1. hexagonal TbIrBi (P6_3mc): r2SCAN meta-GGA volumetric mass density 13.44 g/cc, E_hull (compound itself excluded from the hull) 178 meV/atom, N(EF) 0.67 per eV per atom
2. double perovskite LiBa2ReO6: r2SCAN meta-GGA volumetric mass density 6.99 g/cc, E_hull (compound itself excluded from the hull) -89 meV/atom, cohesive energy Ec 5.62 eV/atom